{"compound": "SiC", "space_group": "Cm", "method": "r²SCAN", "remark": "doubtful", "ΔH_mix from the C2/m end members Si and C [meV/atom]": -187.7}